First-principles data

A neutral vacancy on the niobium sublattice (V_Nb) in titanium niobium nitride (Ti₂NbN₃) (I4/mmm) (simulation box of 30 atoms) was studied in DFT (PBEsol), where its average outward displacement of the defect's nearest neighbors equals 0.016 angstrom and its maximum atomic displacement in the host lattice equals 0.107 angstrom. Within DFT (PBEsol), a neutral Si vacancy (site 2 of 3) in Sn2CSi5 (Cmm2) (32-atom cell) is found to have an average outward displacement of the defect's nearest neighbors of -0.382 angstrom and a maximum atomic displacement in the host lattice of 0.610 angstrom.